Computed values

crystal, space group, case, theory, remark, binding energy to the dislocation in charge state -1 (positive = attractive) [eV]
Si (silicon), Fd3̄m, "substitutional B on the Si site at the interstitial-type Frank partial dislocation, Burgers vector 1/3⟨111⟩, line along ⟨110⟩, fault plane (111), core structure: 5/7 ring, with every atom fourfold, one defect per 15.4 Å of line", HSE06 on r2SCAN geometries, "the same calculation in r2SCAN missed its lab check; may be wrong, to judge by measurements", 0.71